Calculations on NiO (space group P4_2/mmc, tetragonal) (uniaxial strain ∥ [100]: +1%) with rigid-ion Morse (force field) yield a softest optical mode frequency at q = 0 (negative if unstable) of 102.7 cm^-1. With DFT (PBEsol), we obtain for Rb2ThF6 (space group P-62m) (on the lattice of K2ThF6) a softest optical mode frequency at q = 0 (negative if unstable) of 63.79 cm^-1, an average high-frequency dielectric constant of 2.526, a directionally averaged long-wavelength refractive index of 1.589 and a Δn (n_e − n_o) of 0.034. Calculations on BaGaSnH (space group P3m1, trigonal) (in the unit cell of SrGaSnH) with DFT (PBE) yield a softest optical mode frequency at q = 0 (negative if unstable) of 101.9 cm^-1. With MACE-MPA-0 (machine-learned potential), we obtain for Li4Fe4As3Bi (space group P4mm, tetragonal) a softest optical mode frequency at q = 0 (negative if unstable) of 63.16 cm^-1. Calculations on AlGaP2 (space group P-4m2, tetragonal) (in the unit cell of AlGaAs2) with DFT-LDA yield a softest optical mode frequency at q = 0 (negative if unstable) of 131.5 cm^-1 and an average high-frequency dielectric constant of 10.16. With MS2, we obtain for CsCl (space group Pm-3m, cubic) (-4.5% biaxial (110) strain at constant perpendicular cell length) a softest optical mode frequency at q = 0 (negative if unstable) of 103.5 cm^-1. With PET-OMat-S (machine-learned potential), we obtain for PbSi7C8 (space group P3m1, trigonal) a softest optical mode frequency at q = 0 (negative if unstable) of 57.19 cm^-1. Calculations on MgScAlO4 (space group R3m, rhombohedral) with PET-OMAD-S (machine-learned potential) yield a softest optical mode frequency at q = 0 (negative if unstable) of 137.5 cm^-1.